Simulation summary

interstitial O near the interface of amorphous Al2O3 on amorphous SiO2, 0.5 Å into the amorphous Al2O3 from interface 2, bonded to 1 O + 1 Si at charge +1, bonded to 1 Al + 1 Si at charge -2 by DFT-HSE06 (remark: one site in one model; the defect moves or rebonds away from this site; this method missed its lab check) → (0/-1) charge transition level above the VBM of amorphous Al₂O₃ 1.86 eV, E_C − E_t (0/-1, a-Al₂O₃) 3.58 eV, (0/-1) charge transition level above the VBM of amorphous SiO₂ 2.34 eV, E_C − E_t (0/-1, a-SiO₂) 5.13 eV, (-1/-2) charge transition level above the VBM of amorphous Al₂O₃ 2.12 eV, E_C − E_t (-1/-2, a-Al₂O₃) 3.31 eV